Simulation summary

- cubic AlP, -0.8% (111) biaxial strain: SevenNet-l3i5 (machine-learned potential) energy relative to the unstrained structure 1.533 meV per atom, average in-plane normal stress (+ tensile, − compressive) -1.494 GPa
- Ti2VSi2Ge in Cmmm, orthorhombic: DFT-PBEsol (remark: without LO-TO splitting) maximum zone-center phonon frequency (no LO-TO splitting) 391 1/cm
- GeSi8C in R3m, rhombohedral, with the lattice vectors of SnSi8C: hybrid DFT (HSE06) calculated bandgap energy 0.00 eV
- NbIrSi in F-43m, cubic, with the lattice vectors of NbIrGe: hybrid DFT (HSE06) mean NN distance 2.582 angstrom, ⟨d⟩ from the Si site to its 4 NNs 2.582 angstrom
- IrTaO4 in I41md, tetragonal: SevenNet-0 (machine-learned potential) ΔE_f -1.89 eV atom⁻¹
- CdSc2S4 in P-42m, tetragonal: N12 incompressibility 29 GPa
- BaPd2Sn2 in C2/m: DFT (LDA) DOS near E_F (about ±0.2 eV) 0.560 states/eV per atom
- Hf5VPd4 in Cmmm: MACE-MPA-0 (machine-learned potential) volume 18.3 A^3/atom
- Ga4Al4P3As5 in Cm: MACE-MPA-0 (machine-learned potential) volume 22.4 A^3/atom
- Sn3SbO4F3 in R3, rhombohedral: WC m_e* 1.19 m₀
- MgCdB4C4 in P2/m: SOGGA volume 9.8 A^3/atom
- ZrRu2Si in Fm-3m, cubic, at a pressure of 3 GPa: DFT (r2SCAN) unit-cell edge length a 6.155 angstrom, density 9.157 g/cc, mean NN distance 2.665 angstrom, minimum distance from Ru to its nearest neighbors 2.665 angstrom, largest Ru–ligand distance in the first coordination shell 2.665 angstrom, relative volume variation -1.221 %
- BaMg2AgZn in I4mm, tetragonal: vdW-DF volume 27.9 A^3/atom
- SrCaAgP in F-43m, cubic: PBEsol on HSE06 bands + spin-orbit coupling electron mobility (directional average, 300 K) 394.4 cm² V⁻¹ s⁻¹, μ_h (300 K, directional average) 909.7 cm² V⁻¹ s⁻¹
- PTaO4 in Cm, monoclinic: r2SCAN+D3(BJ)-ATM ΔE_f -2.25 eV atom⁻¹
- ZnHgS2 in Pmn21, +1.5% biaxial strain in the (001) plane: PET-OMAD-S (machine-learned potential) lowest Γ-point phonon frequency excluding acoustic modes (imaginary reported as negative) 19.80 1/cm